First-principles data

With r2SCAN meta-GGA, we obtain for a nanosheet of YCl (two monolayers stacked with a 180° twist, chlorine above yttrium) a work function φ of 4.81 eV.
Calculations on B4AsPSb2 in R3m (1/1 superlattice) with DFT (PBEsol) yield a V/N of 15.2 Å³ per atom.
With MACE-MPA-0 (machine-learned potential), we obtain for Mn3Fe3Sn2 in P-6m2 an enthalpy of formation of 0.08 eV/atom.
Calculations on Ga2SbAs in P-4m2 (2/2 superlattice) with PET-OMAD-S (machine-learned potential) yield a compression modulus of 55 GPa.
Calculations on Cd3SSe2 in Imm2 with optB88-vdW yield a calculated VBM–CBM gap of 0.57 eV.
With DFT (PBEsol), we obtain for antiperovskite Mn3GaC in Pm-3m a density of states within about 0.4 eV of the Fermi energy of 0.884 states/eV per atom, a spin polarization near the Fermi level of -27.17 % and a highest spin moment of any atom of 1.336 Bohr magnetons. In the lab, it shows an ordered moment of 1.8 μB (cubic perovskite type, for Mn, 4.2 K, antiferromagnetic state, neutron diffraction).
With SCAN, we obtain for PtPdGe2 in Pmc21 a density of states within about 0.4 eV of the Fermi energy of 0.270 states/eV per atom.
Calculations on CdZnTe2 in P3m1 (3/3 superlattice) with Stillinger-Weber (force field) yield a V/N of 31.0 Å³ per atom.